Within r²SCAN, the intrinsic stacking fault on (111) in InSb (F-43m) (under 2% compressive biaxial strain in the plane, repeated every 54 Å) (remark: not checked against measurements; a shift away from the gap comes only from the repetition) is found to have a calculated band gap reduction of 0.000 eV, a valence band edge shift with respect to the perfect crystal of 0.011 eV and a CBM shift relative to the perfect crystal of 0.011 eV.

Hexafluoroacetylacetone (enol) adsorbed on amorphous Si3N4 with 4.3 NH2 and 4.3 NH per nm² (1.16 nm² cell) was studied in rev-vdW-DF2//r2SCAN+rVV10 (remark: not checked against measurements; one patch of a glass that a learned potential made; the slab has a lower form), where its E_ads of the molecule (negative = bound) equals -0.73 eV.